Simulation summary

[r²SCAN+D3(BJ)] NbW3S3Se5 [P3m1], P_S defect (site 1 of 3), site fraction 1/9: a-axis lattice constant = 3.297 angstrom, lattice constant c = 25.28 angstrom, average distance from the impurity site to the 3 nearest atoms = 2.411 angstrom, ΔV_atom/V_atom = -0.072 %
[DFT-PBEsol] MnFeSn4 [I422]: a-axis lattice constant = 6.462 angstrom, lattice constant c = 5.284 angstrom, theoretical density = 8.814 g/cm^3, average distance from each atom to its closest neighbor = 2.718 angstrom, min. internuclear distance = 2.642 angstrom
[DFT-r2SCAN] Sr2InAu3Sn4 [P-4m2] (remark: doubtful: the k-mesh, or the interpolation on it, may be too coarse): a-axis lattice constant = 4.617 angstrom, lattice constant c = 12.09 angstrom
[DFT-r2SCAN] Ga5Al7 [C2/m]: a-axis lattice constant = 14.74 angstrom, b lattice parameter = 2.835 angstrom, lattice constant c = 10.76 angstrom
[r²SCAN+D3(BJ)] SnPtSe4 [P-3m1]: a-axis lattice constant = 3.773 angstrom, lattice constant c = 22.90 angstrom
[r²SCAN+D3(BJ)] α-diarsenic tritelluride [C2/m], Sc_As defect (6-fold site), site fraction 1/12: a-axis lattice constant = 14.61 angstrom, b lattice parameter = 4.027 angstrom, lattice constant c = 10.03 angstrom, average distance from the impurity site to the 6 nearest atoms = 2.912 angstrom, ΔV_atom/V_atom = 0.522 %
[DFT-r2SCAN] Sc2Ag3 [I4/mmm]: a-axis lattice constant = 3.503 angstrom, lattice constant c = 15.61 angstrom, theoretical density = 7.170 g/cm^3, average distance from each atom to its closest neighbor = 2.910 angstrom, average bond length from Ag to its 14 closest atoms = 3.113 angstrom
[DFT-r2SCAN] Ni2AgIn [P-3m1]: a-axis lattice constant = 5.097 angstrom, lattice constant c = 8.727 angstrom